Ni2Al3 in P-3m1, C at a vacancy of Ni near Ni on Al's site, replacing one 2d Al atom; r²SCAN (remark: not checked against measurements); formation energy relative to that of off-center C on Al's site, at the 2d Al site: -0.14 eV